1. TaWSi4 (C2/m), -1.2% biaxial strain in the (010) plane: GGA-PBE density of states within about 0.2 eV of the Fermi energy 0.226 states/eV per atom, strain energy per atom 5.666 meV atom⁻¹, mean in-plane normal stress in the tension-positive convention -5.191 GPa
2. cubic CoV2 (No. 225): GGA-PBE density of states within about 0.2 eV of the Fermi energy 1.675 states/eV per atom, Fermi velocity averaged over the Fermi surface 2.395 10⁵ m/s
3. PtAg4 (Immm): r²SCAN density of states within about 0.2 eV of the Fermi energy 0.294 states/eV per atom
4. CsCl-type MgAu, at 5 GPa: PW91 density of states within about 0.2 eV of the Fermi energy 0.279 states/eV per atom, Fermi velocity averaged over the Fermi surface 13.50 10⁵ m/s